DFT (PBEsol) run on PuS (No. 166) finished: ΔE(f → empty bands) in the Hubbard-I limit = 2.4 eV
DFT (PBEsol) run on NpCu2As2 (No. 164) finished: ΔE(f → empty bands) in the Hubbard-I limit = 0.7 eV
DFT (PBEsol) run on EuAlSiH (No. 156) finished: ΔE(f → empty bands) in the Hubbard-I limit = 1.2 eV
DFT (PBEsol) run on Er2Se2S (No. 71) finished: ΔE(f → empty bands) in the Hubbard-I limit = 5.9 eV